Compound	Case	Theory	Remark	Switching barrier [meV per formula unit]	Energy of the reversed state relative to the start, with the dopants left in place [meV per formula unit]	Spontaneous polarization (half the charge switched along c) [μC/cm²]
polar o-Hf₀.₅Zr₀.₅O₂ co-doped with cation-site La (6.25%) and anion-site Cl (3.12%)	stress-free, one Hf₁₅Zr₁₅La₂O₆₂Cl₂ SQS, homogeneous ferroelectric reversal along the tetragonal-mediated path	r²SCAN+rVV10	not checked against measurements; the tetragonal structure is distorted	90.7	40.4	52.1